Simulation summary

| formula | space group | case | functional | result | observed |
|---|---|---|---|---|---|
| rock-salt strontium oxide | - | - | WC | calculated band gap 3.21 eV | band gap = 5.8 eV |
| ZrIr$_2$Zn | P4/mmm | under biaxial strain of -0.75% in the (110) plane | PET-OMat-S (machine-learned potential) | atomic volume 15.7 Å³/atom | - |